Simulation summary

## cadmium mercury zinc selenide CdHg3ZnSe5 in Imm2, no. 44, (100) surface plane, film thickness 8.5 Å
DFT (r2SCAN) results
VBM depth below vacuum: 5.6 eV

## intermetallic TiVRuSn in F-43m, no. 216, (110) surface plane, film thickness 8.9 Å
HSE12s results
net magnetic moment μ: 0.8 μB/atom